Calculated properties

Calculations on the reaction Si-H + NH3 → Si-NH2 + H2 of one molecule with one Si-H bond in hydrogenated amorphous silicon carbonitride (a-SiCN:H, 39 at.% H, Si<sub>36</sub>N<sub>22</sub>C<sub>28</sub>H<sub>54</sub> cell) (at one 1.49 Å bond picked as typical, with the attacked Si bonded to 2 H and 2 C, and the leaving H to 1 Si, at the transition state) with r2SCAN+rVV10 (remark: the glass is a bond-switching model) yield a Bader charge of the attacked Si of 2.78 e, a Bader charge of the leaving H of -0.57 e, a Bader charge of the molecule's N of -1.50 e and a Bader charge of the transferred H of 0.47 e.